Simulation summary

the intermediate in the aqueous cleavage of the Si-O bond of Si(CH3)F2-OSiH3 (a cluster model of a low-k organosilicate) by F⁻, 3 further explicit waters, etchant at 1 mol/L, associative path; at this point: adduct | B3LYP-D4/C-PCM | Si-O bond distance (bond to the leaving group) 1.666 Å
homogeneous gas reaction in which WH3(O)F and SiH4 swap ligands to yield WH4(O) and SiH3F | r²SCAN-D4//ωB97X-D3(BJ) (ωB97X-V for some structures) (remark: not checked against measurements; the saddle lies below the separated products) | singlet TS enthalpy relative to isolated reactants (T = 298 K) 49.1 kJ/mol